Computed values

compound & symmetry & system & method & minimum principal value of the onsite force-constant tensor Φ$_{ii}$ of the nickel atom [eV/Å²] & on-site IFC of Ni (intermediate axis) [eV/Å²] & Ni self-force constant along the stiffest principal axis [eV/Å²] \\
\hline
cubic In$_{2}$O$_{3}$ & - & nickel on the indium site (NiIn), +1 charge state, on the S$_{6}$ indium site & hybrid DFT (HSE06) & 26.0 & 27.6 & 27.6 \\
wurtzite GaN & P6$_{3}$mc & nickel on the gallium site (NiGa), neutral defect with 3 unpaired electrons & DFT (r2SCAN) & 14.4 & 14.9 & 14.9 \\
sapphire (Al$_{2}$O$_{3}$) & - & nickel on the aluminum site (NiAl), defect charge of +1 & hybrid DFT (HSE06) & 36.9 & 38.5 & 38.5 \\
4H-SiC & P6$_{3}$mc & nickel on the carbon site (NiC), 4H structure, nickel shifted off the quasicubic carbon site to an interstitial-like position next to the vacancy, charge state +2 & DFT (r2SCAN) & 9.8 & 17.8 & 18.4 \\